DFT results

Ba2Zn (I4/mmm) was studied in r²SCAN, where its resistivity times mean free path, ρλ (in the basal plane) equals 15.84 10⁻¹⁶ Ω m² and its resistivity times mean free path, ρλ (along c) equals 23.58 10⁻¹⁶ Ω m².

Within PBEsol, CaRh2Zn2B (P4/mmm) is found to have a resistivity times mean free path, ρλ (in the basal plane) of 15.88 10⁻¹⁶ Ω m², a resistivity times mean free path, ρλ (along c) of 15.04 10⁻¹⁶ Ω m², a Poisson's ratio (Hill average) of 0.267, a longitudinal speed of sound in a polycrystal of 5.634 km/s, a transverse speed of sound in a polycrystal of 3.175 km/s and an elastic Debye temperature of 421.8 K.

Within MS-B86bl, hcp Mg (P63/mmc) is found to have a resistivity times mean free path, ρλ (in the basal plane) of 11.09 10⁻¹⁶ Ω m² and a resistivity times mean free path, ρλ (along c) of 9.185 10⁻¹⁶ Ω m².

ZrZn2Ga (I4/mmm) (at the lattice parameters of ZrAu2Ga) was studied in PBEsol, where its resistivity times mean free path, ρλ (in the basal plane) equals 13.31 10⁻¹⁶ Ω m² and its resistivity times mean free path, ρλ (along c) equals 9.364 10⁻¹⁶ Ω m².

YVN2 (R-3m) (on the lattice of YTaN2) was studied in r²SCAN, where its resistivity times mean free path, ρλ (in the basal plane) equals 12.89 10⁻¹⁶ Ω m² and its resistivity times mean free path, ρλ (along c) equals 21.97 10⁻¹⁶ Ω m².

Within PBEsol, Pd3Sn (I4/mmm) (at the lattice parameters of Ni3Sn) is found to have a resistivity times mean free path, ρλ (in the basal plane) of 11.99 10⁻¹⁶ Ω m² and a resistivity times mean free path, ρλ (along c) of 6.198 10⁻¹⁶ Ω m².

TaAgAl (I4mm) (at the lattice parameters of TaPtAl) was studied in r²SCAN, where its resistivity times mean free path, ρλ (in the basal plane) equals 11.20 10⁻¹⁶ Ω m² and its resistivity times mean free path, ρλ (along c) equals 29.99 10⁻¹⁶ Ω m².

B1 cadmium selenide ((001) in-plane biaxial strain of +1%) was studied in PBEsol, where its resistivity times mean free path, ρλ (in the basal plane) equals 53.17 10⁻¹⁶ Ω m², its resistivity times mean free path, ρλ (along c) equals 32.79 10⁻¹⁶ Ω m², its energy relative to the unstrained cell equals 1.749 meV/atom and its mean in-plane stress, positive in tension equals 1.266 GPa.

Within PBEsol, fcc platinum (ε_[111] = +1%, uniaxial) is found to have a resistivity times mean free path, ρλ (in the basal plane) of 3.392 10⁻¹⁶ Ω m², a resistivity times mean free path, ρλ (along c) of 3.574 10⁻¹⁶ Ω m², an energy relative to the unstrained cell of 0.953 meV/atom and a uniaxial stress, positive in tension of 2.125 GPa.

Within PBEsol, ZrRhCuSi2 (I-4m2) is found to have a resistivity times mean free path, ρλ (in the basal plane) of 16.61 10⁻¹⁶ Ω m², a resistivity times mean free path, ρλ (along c) of 15.88 10⁻¹⁶ Ω m², a Poisson's ratio (Hill average) of 0.316, a longitudinal speed of sound in a polycrystal of 6.279 km/s, a transverse speed of sound in a polycrystal of 3.257 km/s and an elastic Debye temperature of 445.1 K.

Within r²SCAN, LaCu3 (R-3m) (at the lattice parameters of SrCu3) is found to have a resistivity times mean free path, ρλ (in the basal plane) of 10.34 10⁻¹⁶ Ω m² and a resistivity times mean free path, ρλ (along c) of 15.46 10⁻¹⁶ Ω m².

ScRh2Pt (P4/mmm) was studied in r²SCAN, where its resistivity times mean free path, ρλ (in the basal plane) equals 7.512 10⁻¹⁶ Ω m² and its resistivity times mean free path, ρλ (along c) equals 7.201 10⁻¹⁶ Ω m².

Within r²SCAN, PdZnSb2 (P-3m1) is found to have a resistivity times mean free path, ρλ (in the basal plane) of 13.15 10⁻¹⁶ Ω m² and a resistivity times mean free path, ρλ (along c) of 16.43 10⁻¹⁶ Ω m².

Ba2CaAl (P4/mmm) was studied in r²SCAN, where its resistivity times mean free path, ρλ (in the basal plane) equals 21.22 10⁻¹⁶ Ω m² and its resistivity times mean free path, ρλ (along c) equals 49.63 10⁻¹⁶ Ω m².

Within r²SCAN, Zr2GaC (R3m) is found to have a resistivity times mean free path, ρλ (in the basal plane) of 14.21 10⁻¹⁶ Ω m² and a resistivity times mean free path, ρλ (along c) of 73.26 10⁻¹⁶ Ω m².

TiRhCuSi2 (I-4m2) was studied in PBEsol, where its resistivity times mean free path, ρλ (in the basal plane) equals 19.79 10⁻¹⁶ Ω m², its resistivity times mean free path, ρλ (along c) equals 23.28 10⁻¹⁶ Ω m² and its Poisson's ratio (Hill average) equals 0.393.

Within r²SCAN, MoPt2Cu (P4/mmm) is found to have a resistivity times mean free path, ρλ (in the basal plane) of 8.580 10⁻¹⁶ Ω m² and a resistivity times mean free path, ρλ (along c) of 9.943 10⁻¹⁶ Ω m².

Within PBEsol, La3SeS2 (P-3m1) is found to have a resistivity times mean free path, ρλ (in the basal plane) of 13.68 10⁻¹⁶ Ω m², a resistivity times mean free path, ρλ (along c) of 13.91 10⁻¹⁶ Ω m², a Poisson's ratio (Hill average) of 0.294, a longitudinal speed of sound in a polycrystal of 4.774 km/s, a transverse speed of sound in a polycrystal of 2.580 km/s and an elastic Debye temperature of 291.7 K.

Mg4ScAg (P4/mmm) was studied in PBEsol, where its resistivity times mean free path, ρλ (in the basal plane) equals 10.48 10⁻¹⁶ Ω m², its resistivity times mean free path, ρλ (along c) equals 19.92 10⁻¹⁶ Ω m², its Poisson's ratio (Hill average) equals 0.266, its longitudinal speed of sound in a polycrystal equals 5.064 km/s, its transverse speed of sound in a polycrystal equals 2.858 km/s and its elastic Debye temperature equals 343.6 K.

aluminum (Al) (Fm-3m) (under uniaxial strain of -3.6% in the [111] direction, other dimensions fixed) was studied in LAK, where its resistivity times mean free path, ρλ (in the basal plane) equals 5.242 10⁻¹⁶ Ω m² and its resistivity times mean free path, ρλ (along c) equals 5.811 10⁻¹⁶ Ω m².

LaIrSn3 (I4mm) was studied in PBEsol, where its resistivity times mean free path, ρλ (in the basal plane) equals 29.61 10⁻¹⁶ Ω m², its resistivity times mean free path, ρλ (along c) equals 21.24 10⁻¹⁶ Ω m², its Poisson's ratio (Hill average) equals 0.367, its longitudinal speed of sound in a polycrystal equals 3.662 km/s, its transverse speed of sound in a polycrystal equals 1.677 km/s and its elastic Debye temperature equals 193.3 K.

Heusler ScPd2Sn (Fm-3m) (ε_[001] = +1%, uniaxial) was studied in PBEsol, where its resistivity times mean free path, ρλ (in the basal plane) equals 14.30 10⁻¹⁶ Ω m², its resistivity times mean free path, ρλ (along c) equals 13.85 10⁻¹⁶ Ω m², its energy relative to the unstrained cell equals 0.210 meV/atom and its uniaxial stress, positive in tension equals 0.386 GPa.

hexagonal close-packed zinc (initial space group Cmcm) was studied in LDA, where its resistivity times mean free path, ρλ (in the basal plane) equals 9.959 10⁻¹⁶ Ω m² and its resistivity times mean free path, ρλ (along c) equals 7.739 10⁻¹⁶ Ω m².

Cu (Fm-3m) (-2% uniaxial strain along [001]) was studied in r2SCAN+D3(BJ)-ATM, where its resistivity times mean free path, ρλ (in the basal plane) equals 6.476 10⁻¹⁶ Ω m², its resistivity times mean free path, ρλ (along c) equals 6.565 10⁻¹⁶ Ω m², its energy relative to the unstrained cell equals 0.693 meV/atom and its uniaxial stress, positive in tension equals -1.153 GPa.

La2NiSi (R3m) was studied in PBEsol, where its resistivity times mean free path, ρλ (in the basal plane) equals 22.07 10⁻¹⁶ Ω m², its Poisson's ratio (Hill average) equals 0.226, its longitudinal speed of sound in a polycrystal equals 3.837 km/s, its transverse speed of sound in a polycrystal equals 2.283 km/s and its elastic Debye temperature equals 271.0 K.

V2GaC (R3m) was studied in r²SCAN, where its resistivity times mean free path, ρλ (in the basal plane) equals 9.216 10⁻¹⁶ Ω m² and its resistivity times mean free path, ρλ (along c) equals 35.90 10⁻¹⁶ Ω m².

YRuAl (P-6m2) (at the lattice parameters of YRuGa) was studied in PBEsol, where its resistivity times mean free path, ρλ (in the basal plane) equals 8.814 10⁻¹⁶ Ω m² and its resistivity times mean free path, ρλ (along c) equals 19.62 10⁻¹⁶ Ω m².

Within PBEsol, NbRuPd (P63/mmc) is found to have a resistivity times mean free path, ρλ (in the basal plane) of 14.13 10⁻¹⁶ Ω m², a resistivity times mean free path, ρλ (along c) of 9.315 10⁻¹⁶ Ω m², a Poisson's ratio (Hill average) of 0.344, a longitudinal speed of sound in a polycrystal of 5.793 km/s, a transverse speed of sound in a polycrystal of 2.827 km/s and an elastic Debye temperature of 382.4 K.

Within r²SCAN, HfPd2Cu (I4/mmm) is found to have a resistivity times mean free path, ρλ (in the basal plane) of 15.61 10⁻¹⁶ Ω m² and a resistivity times mean free path, ρλ (along c) of 11.50 10⁻¹⁶ Ω m².

LiGa2Ge (P4/mmm) was studied in PBEsol, where its resistivity times mean free path, ρλ (in the basal plane) equals 8.260 10⁻¹⁶ Ω m², its resistivity times mean free path, ρλ (along c) equals 6.293 10⁻¹⁶ Ω m², its Poisson's ratio (Hill average) equals 0.357, its longitudinal speed of sound in a polycrystal equals 3.837 km/s, its transverse speed of sound in a polycrystal equals 1.808 km/s and its elastic Debye temperature equals 238.5 K.

Within r²SCAN, BaMgCd (P-6m2) (at the lattice parameters of BaMgAg) is found to have a resistivity times mean free path, ρλ (in the basal plane) of 16.06 10⁻¹⁶ Ω m² and a resistivity times mean free path, ρλ (along c) of 14.47 10⁻¹⁶ Ω m².

La3Au (P4/mmm) was studied in r²SCAN, where its resistivity times mean free path, ρλ (in the basal plane) equals 9.958 10⁻¹⁶ Ω m² and its resistivity times mean free path, ρλ (along c) equals 13.59 10⁻¹⁶ Ω m².